Computed values

## bismuth indate [Pnma, orthorhombic]
r2SCAN meta-GGA results
remark: without LO-TO splitting
highest Γ-point phonon frequency: 566 cm^-1

## AgGa$_{3}$As$_{2}$Se$_{2}$ [P$\bar{4}$m2, tetragonal], 600 K
r2SCAN meta-GGA results
phonon thermal conductivity along the a axis: 1.4 W m-1 K-1
b-direction phonon thermal conductivity k$_{ph}$: 1.4 W m-1 K-1
κ$_{L}$,c: 0.50 W m-1 K-1

## Ba$_{2}$ZnAsN [P2$_{1}$/m, monoclinic]
r2SCAN+rVV10 results
highest phonon frequency ω$_{max}$: 604 cm^-1
frequency of the uppermost LO branch as q → 0: 604 cm^-1
centroid of the phonon DOS: 162 cm^-1
T$_{D}$ derived from the average phonon frequency: 311 K
largest phonon band gap: 199 cm^-1
zero-point energy: 30.1 meV per atom

## HoVB$_{4}$ [Pbam, orthorhombic]
DFT (PBEsol) results
temperature coefficient of resistivity at 300 K: 0.50 % per K
ρ(77 K): 2.4 μΩ-cm
300 K resistivity of a 8 nm line along the most conductive of the three axes: 57 μΩ-cm
current-weighted carrier mean free path ℓ (300 K): 13 nm
Drude scattering time τ at 300 K: 39 fs
electronic thermal conductivity LσT at 300 K (Wiedemann–Franz): 18 W m-1 K-1